Computed values

[r2SCAN + T-matrix and Boltzmann transport] 4H-silicon carbide, gallium on the carbon site, 4H polytype, hexagonal (h) C site, charge -1, no free-carrier scattering, averaged over directions (remark: this method missed its lab check on dopants that give free carriers; the defect's scattering is probably a little low): lattice thermal conductivity at 300 K (1e17 defects/cm³) = 426 W/(m K), lattice thermal conductivity at 300 K (1e18 defects/cm³) = 405 W/(m K), lattice thermal conductivity at 300 K (1e19 defects/cm³) = 321 W/(m K), lattice thermal conductivity at 300 K (1e20 defects/cm³) = 175 W/(m K)
[HSE06 (partly with r2SCAN force constants) + T-matrix and Boltzmann transport] alpha-alumina (R-3c), manganese on the aluminum site, charge +1, 3 unpaired electrons, no free-carrier scattering, 1e20 defects/cm³, averaged over directions (remark: the same calculation in r2SCAN missed its lab check on dopants that give free carriers; leaves out scattering by the defect's spin or reorientation): lattice thermal conductivity at 300 K (with only the defect's mass change) = 34.7 W/(m K)
[r2SCAN + T-matrix and Boltzmann transport] wurtzite aluminum nitride (P6_3mc), oxygen on the nitrogen site, charge +1, no free-carrier scattering, 1e20 defects/cm³, averaged over directions (remark: this method missed its lab check on dopants that give free carriers; the defect's scattering is probably a little low): lattice thermal conductivity at 300 K (free paths limited by boundaries to 20 nm) = 34.1 W/(m K), lattice thermal conductivity at 300 K (free paths limited by boundaries to 100 nm) = 89.1 W/(m K), lattice thermal conductivity at 300 K (free paths limited by boundaries to 1000 nm) = 191 W/(m K)
[HSE06 (partly with r2SCAN force constants) + T-matrix and Boltzmann transport] rhombohedral indium gallium zinc oxide (ZnInGaO4) (R3m), erbium on the gallium site, ordered model, neutral, 1e20 defects/cm³, averaged over directions (remark: the same calculation in r2SCAN missed its lab check; the real, disordered material conducts heat much less well): lattice thermal conductivity at 300 K (with only the defect's mass change) = 22.5 W/(m K), lattice thermal conductivity at 300 K (with only the defect's force-constant change) = 23.7 W/(m K)
[HSE06 (partly with r2SCAN force constants) + T-matrix and Boltzmann transport] β-gallium oxide (C2/m), chromium on the gallium site, octahedral Ga site, neutral, 3 unpaired electrons, 1e20 defects/cm³, averaged over directions (remark: the same calculation in r2SCAN missed its lab check; leaves out scattering by the defect's spin or reorientation): lattice thermal conductivity at 300 K (free paths limited by boundaries to 20 nm) = 5.48 W/(m K), lattice thermal conductivity at 300 K (free paths limited by boundaries to 100 nm) = 8.80 W/(m K), lattice thermal conductivity at 300 K (free paths limited by boundaries to 1000 nm) = 13.2 W/(m K)
[PBEsol (partly with r2SCAN force constants) + T-matrix and Boltzmann transport] bixbyite In2O3 (Ia-3), Fe on In's site, S6-symmetric In site, charge +2, 3 unpaired electrons, no free-carrier scattering, 1e20 defects/cm³ (remark: the same calculation in r2SCAN missed its lab check on dopants that give free carriers; leaves out scattering by the defect's spin or reorientation; the change in the bonds probably reaches beyond the atoms calculated): lattice thermal conductivity at 300 K (with only the defect's mass change) = 12.5 W/(m K)
[PBEsol (partly with r2SCAN force constants) + T-matrix and Boltzmann transport] cubic carbon (C) (Fd-3m), iodine on a lattice site, charge +1, no free-carrier scattering (remark: the same calculation in r2SCAN missed its lab check on dopants that give free carriers; from a small supercell, whose images affect the defect strongly; the force constants are rough): lattice thermal conductivity at 300 K (1e17 defects/cm³) = 2270 W/(m K), lattice thermal conductivity at 300 K (1e18 defects/cm³) = 2050 W/(m K), lattice thermal conductivity at 300 K (1e19 defects/cm³) = 1270 W/(m K), lattice thermal conductivity at 300 K (1e20 defects/cm³) = 362 W/(m K)